Simulation summary

transition-state theory on optB88-vdW//r²SCAN+rVV10 run on amorphous SiO₂ with 4.1×10¹⁴ OH/cm², reaction Ru(chd)(CO)3 → Ru(chd)(CO)2* + CO (Ru(chd)(CO)3 = tricarbonyl(1,3-cyclohexadiene)ruthenium) at a full inhibitor layer of acetic acid (bound by AcOH + OH* → C2H3O2* + H2O; 3.4 per nm²), less one molecule per cell,, A = 1.45 nm², P = 10 Pa (remark: not checked against measurements; one patch of a glass that a learned potential made; the slab has a lower form; with estimated vibrations) finished: log10 of the site-normalised net rate (s⁻¹) at 150 °C, parallel reactions not considered = -8.1, log10 of the site-normalised net rate (s⁻¹) at 250 °C, parallel reactions not considered = -6.6, log10 of the site-normalised net rate (s⁻¹) at 350 °C, parallel reactions not considered = -5.5